DFT results

* OH-terminated amorphous HfO₂ (6.7 OH nm⁻²), reaction Si2H6 → SiH3* + SiH3*, 10 Pa gas pressure, 1.19 nm² cell: transition-state theory on optB88-vdW//r2SCAN+rVV10 (remark: r2SCAN+rVV10 missed its lab check on sticking probabilities; one patch of a glass that a learned potential made; other bonds change too; with estimated vibrations) log10 of the forward rate constant from the adsorbed state (s⁻¹) at 250 °C 2.3
* amorphous SiO2 with 4.1 OH per nm², reaction AlHMe2 → AlC2H6* + H* (AlHMe2 = hydridodimethylaluminium) at a full inhibitor layer of (dimethylamino)trimethylsilane (bound by SiMe3(NMe2) + H* → SiC3H9* + C2H7N; 2.8 per nm²), less one molecule per cell,, 1.45 nm² cell, gas at 10 Pa: transition-state theory on ωB97M-V//r2SCAN+rVV10 (remark: not checked against measurements; one patch of a glass that a learned potential made; the slab has a lower form; with estimated vibrations) log10 of the forward rate constant from the adsorbed state (s⁻¹) at 250 °C 4.9